## tetragonal Sc3NiAu2 (P4/mmm, No. 123), Pt on the Ni site (Pt_Ni), substitution level 1/4
DFT-r2SCAN results
cell parameter a: 3.295 angstrom
c lattice constant: 10.11 angstrom
average nearest-neighbor distance at the 8-coordinate dopant site: 2.809 angstrom
per-atom volume change ΔV/V0: 1.063 %

## tetragonal Nb5Ru3 (P4/mmm, No. 123), (110) surface plane, 9.0 Å slab
DFT-HSE06 results
remark: doubtful: it includes the strain energy of another functional's geometry
surface energy per unit area: 2.4 J/m2

## monoclinic thiodithiazyl dichloride (N2S3Cl2) (P21, No. 4), two-dimensional crystal, 2-layer
r2SCAN+D3(BJ) results
remark: doubtful
EA: 4.6 eV

## FrPbBi (Imm2), (010) surface, 10.8 Å film
optPBE-vdW results
IP: 3.5 eV

## orthorhombic Zr3Pt2NiGe3 (Imm2, No. 44)
r2SCAN+rVV10 results
volume: 18 A^3/atom

## orthorhombic Ca4MgCo3S8 (Fmm2, No. 42)
DFT-HSE06 results
magnetic moment per atom: 0.4 μB/atom

## SrMnCr2O8 (P-3), Mo substituting for Cr, 1 in 6
CAM-B3LYP results
remark: not the ground state
theoretical largest Eg near the Fermi energy: 5.308 eV
theoretical electronic gap between occupied and empty levels: 5.308 eV
net spin magnetisation per cell: 15 Bohr magnetons
max. atomic spin moment ms: 4.261 Bohr magnetons

## orthorhombic ordered ZnS0.25Se0.5Te0.25 (Amm2, No. 38), neutral Zn monovacancy (V_Zn) (next to 2 Se and 2 Te), 32-atom cell, chemical potentials of the pure elements
DFT-HSE06 results
remark: doubtful: it includes the strain energy of another functional's geometry
formation enthalpy: 3.0 eV

## orthorhombic Nb2CuSi2 (Immm, No. 71), (100) surface plane, 12.8 Å slab
DFT-PBEsol results
surface energy per unit area: 2.6 J/m2

## monoclinic ordered BeGeP0.5Sb1.5 (C2, No. 5)
MACE-MPA-0+D3(BJ) (machine-learned potential) results
bulk modulus B0: 69 GPa

## tetragonal Ag9Ga2Sn (P4/mmm, No. 123), neutral Ga monovacancy (V_Ga), 24-atom cell, chemical potentials of the pure elements
DFT (LDA) results
remark: doubtful: it includes the strain energy of another functional's geometry
formation enthalpy: 1.2 eV

## orthorhombic ScTi2Sb (Cmcm, No. 63)
DFT-PBEsol results
average DOS within approximately ±0.2 eV of the Fermi level: 0.905 states/eV per atom